DFT results

Compound, Theory, Shortest interatomic distance to Ir at the top of the lowest hopping barrier [Å], zTS − z_top(clean) for the lowest-barrier hop [Å], Bader charge at the saddle point for the most favorable hop [e], Size of the adatom's Hirshfeld spin moment at the activated state of the easiest hop [Bohr magnetons]
single Mo atom adsorbed on Ir(110), GGA-PBEsol, 2.37, 1.17, 0.79, 0.00